[HSE06 hybrid DFT] HfSn2SiO8 (I-4m2), Ge_Si defect, 1-in-4 replacement: calculated widest band gap in the vicinity of the Fermi level = 4.095 eV, calculated energy gap between occupied and unoccupied states = 4.095 eV
[WC] InSeF (C2/m), freestanding sheet, 1 ML: calculated minimum direct band gap = 1.964 eV